Computed values

[PBE+D3(BJ)] TiMoS4 (P-6m2), -3% biaxial strain in the (0001) plane (remark: doubtful): density of states within about 0.2 eV of the Fermi energy = 0.164 states/eV per atom